DFT results

Crystal & Symmetry & Method & Remark & Result \\
\hline
BaNbTeO6 & P-31c & DFT-r2SCAN & - & volume 16.1 Å^3/atom \\
HoYNBr$_3$ & No. 12 & DFT-HSE06 & 4f levels left out & theoretical smallest direct band-gap energy E$_g$,dir 3.27 eV \\
intermetallic HfTi$_2$Pd$_2$ & No. 139 & DFT-r2SCAN & - & density of electronic states at ε$_F$ 0.63 per eV per atom \\
intermetallic Sr$_3$CuZn$_3$ & No. 12 & DFT-r2SCAN & - & mean atoms-in-molecules (AIM) basin volume for Sr 23.2 Å3; mean atoms-in-molecules (AIM) basin volume for Cu 24.1 Å3; mean atoms-in-molecules (AIM) basin volume for Zn 32.7 Å3 \\
Ca$_2$B$_8$O$_{13}$(OH)$_2$ & No. 2 & DFT-HSE06 & - & theoretical smallest direct band-gap energy E$_g$,dir 7.54 eV; theoretical band gap including spin-orbit coupling 7.44 eV \\
Zn$_3$Fe$_3$(AsO$_4$)$_4$ & No. 14 & r2SCAN+U shifted to the HSE06 gap & - & 589 nm index of refraction with vibration direction approximately normal to (100) 1.86; refractive index along the b axis at 589 nm 1.88; refractive index (589 nm, 4° from c) 1.90 \\
RbCaPSe$_4$ & No. 11 & r2SCAN+rVV10 & - & effective mass of holes in the b direction 0.52 mₑ; hole effective mass along [001] 4.5 mₑ; m$_h$* (⊥ bc plane) 6.5 mₑ \\
strontium palladium tin phosphide (SrPd$_2$SnP) & No. 129 & DFT-r2SCAN & - & reflectance trough wavelength 430 nm; reflectivity at the bottom of the spectral dip 18 % \\